When Sn2Au3 in Fdd2 is calculated with PBEsol, the atomic volume is 21 Å3/atom.
When Sn2Ge2S3Se5 in Pm is calculated with rVV10, the atomic volume is 24 Å3/atom.